Task: estimate the LAK on r2SCAN geometries result for an In atom (bonded to 5 O; 2.98 Å from the defect) at interstitial H (charge +1; as a hydroxyl; nearest metals In at 2.6 Å, In at 2.6 Å, In at 2.7 Å, Ga at 2.8 Å and In at 3.0 Å) in amorphous In-Ga-Zn oxide (In:Ga:Zn = 4:2:3) (remark: such values missed their lab check, which had only other elements; a learned potential made the glass).
Answer: ¹¹⁵In NQCC (C_Q) 144 MHz

Q: What does r²SCAN give for O-site N paired with Si-site As in alpha-quartz SiO2 in P3221, #154 (in the q = 0 charge state) (remark: such values missed their lab check)?
A: The O 1s binding energy shift from the defect-free crystal in the initial-state approximation, for one atom 2.2 Å from the defect centre (lower value of 2 site types at this distance) is 0.74 eV, the initial-state ΔE_B(O 1s) w.r.t. perfect crystal (one atom at r = 2.2 Å from defect center, higher-valued of 2 site types at this r) is 0.80 eV, the O 1s E_B(defective) − E_B(pristine) in the initial-state picture for an atom 2.3 Å from the defect centre is 0.81 eV, the Si 2p E_B(defective) − E_B(pristine) in the initial-state picture for an atom 2.3 Å from the defect centre is -0.52 eV, the O 1s E_B(defective) − E_B(pristine) in the initial-state picture for an atom 3.0 Å from the defect centre is -0.19 eV and the Si 2p E_B(defective) − E_B(pristine) in the initial-state picture for an atom 3.2 Å from the defect centre is 0.23 eV.

Q: What does ωB97M-V//r2SCAN+rVV10 give for the reaction Al* + 3 F* + Ga(NMe2)3(g) → Al vacancy + AlF2(NMe2)(g) + GaF(NMe2)2(g) at a top Al atom (originally bonded to 3 F and 3 O) on fluorinated α-Al2O3(0001) with 10.2 F/nm² (1.37 nm² supercell with the surface rebuilt) (remark: r2SCAN+rVV10 missed its lab check on which materials etch; the starting site has a lower form; the surface has many rebuilt forms, and lower ones may exist)?
A: The total reaction energy per atom removed is 4.75 eV.

Q: What does ωB97X-D3(BJ) give for the reactant complex of the gas-phase insertion TiCpCl3 + SiH2 → Ti(SiH2Cl)CpCl2 (multiplicity = 1)?
A: The S_rel (298 K, 1 bar, separated reactants as zero) is -180.0 J/(mol K), the r_Ti–H (extra reactant–reactant bond) is 1.88 Å, the Ti-H MBO (additional reactant–reactant bond) is 0.38 and the net Hirshfeld charge on the first reactant moiety is 0.09 e.